Simulation summary

When rhombohedral C [R-3m, No. 166] (+1% axial strain along [1-100] at fixed cross-section) is calculated with GFN1-xTB (tight binding), the energy relative to the unstrained cell is 3.060 meV/atom and the uniaxial stress, positive in tension is 11.17 GPa.
When tetragonal GaAlP2 [P-4m2, No. 115] (under biaxial strain of +2.4% in the (110) plane) is calculated with GFN1-xTB (tight binding), the energy relative to the unstrained cell is 7.699 meV/atom and the mean in-plane stress, positive in tension is 2.295 GPa.
When HfZrGe2O8 [P2] (-1% biaxial strain in the (100) plane) is calculated with r2SCAN, the energy relative to the unstrained cell is 1.946 meV/atom and the mean in-plane stress, positive in tension is -2.341 GPa.
When trigonal LiCaGaAs2 [P3m1, No. 156] (under biaxial strain of -1.2% in the (0001) plane) is calculated with SevenNet-l3i5+D3(BJ) (machine-learned potential), the energy relative to the unstrained cell is 1.671 meV/atom and the mean in-plane stress, positive in tension is -1.120 GPa.
We ran PBE on tetragonal NiAu2O4 [I41/a, No. 88] (under biaxial strain of -0.5% in the (001) plane) and found that its energy relative to the unstrained cell is 0.550 meV/atom and its mean in-plane stress, positive in tension is -1.312 GPa.
When orthorhombic FeCoPtNi [Pmmm, No. 47] (uniaxial [010] strain of +0.75%) is calculated with MACE-MPA-0 (machine-learned potential), the energy relative to the unstrained cell is 0.349 meV/atom and the uniaxial stress, positive in tension is 1.172 GPa.
When GaAlN2 [P3m1] (+2% uniaxial strain along [0001]) is calculated with PBEsol, the energy relative to the unstrained cell is 4.571 meV/atom and the uniaxial stress, positive in tension is 6.867 GPa.
When rhombohedral Sn3Si5 [R3m, No. 160] (under biaxial strain of -1% in the (0001) plane) is calculated with PBE, the energy relative to the unstrained cell is 2.309 meV/atom and the mean in-plane stress, positive in tension is -1.453 GPa.
When hexagonal Co2Al5 [P63/mmc, No. 194] (under biaxial strain of +2.4% in the (0001) plane) is calculated with MEAM (force field), the energy relative to the unstrained cell is 7.324 meV/atom and the mean in-plane stress, positive in tension is 3.372 GPa.
We ran PET-MAD-S 1.6 (machine-learned potential) on tetragonal Ta2NbRu3 [P4/mmm, No. 123] (strained +0.75% in shear between [100] and [001]) and found that its energy relative to the unstrained cell is 0.133 meV/atom and its shear stress is 0.328 GPa.
When zincblende GaN [F-43m, No. 216] (+1.5% axial strain along [111] at fixed cross-section) is calculated with MACE-MPA-0 (machine-learned potential), the energy relative to the unstrained cell is 2.893 meV/atom and the uniaxial stress, positive in tension is 5.267 GPa.
We ran r2SCAN+rVV10 on h-BN [P63/mmc] (+1% biaxial strain in the (0001) plane) and found that its energy relative to the unstrained cell is 5.681 meV/atom and its mean in-plane stress, positive in tension is 10.77 GPa.
When monoclinic FeCo2NiB4 [Pm, No. 6] (uniaxial [010] strain of +2%) is calculated with PET-OMat-S (machine-learned potential), the energy relative to the unstrained cell is 2.308 meV/atom and the uniaxial stress, positive in tension is 4.874 GPa.
We ran non-SCC DFTB (tight binding) on moissanite-6H (SiC) (uniaxial [0001] strain of +1.5%) and found that its energy relative to the unstrained cell is 3.299 meV/atom and its uniaxial stress, positive in tension is 6.298 GPa.
When monoclinic MgCd2Zn3O6 [Cm, No. 8] (uniaxial [001] strain of +3%) is calculated with PBEsol, the energy relative to the unstrained cell is 2.939 meV/atom and the uniaxial stress, positive in tension is 2.531 GPa.
We ran MACE-MPA-0 (machine-learned potential) on orthorhombic TaNb3C4 [Pmmm, No. 47] (uniaxial [001] strain of +1.5%) and found that its energy relative to the unstrained cell is 3.360 meV/atom and its uniaxial stress, positive in tension is 6.263 GPa.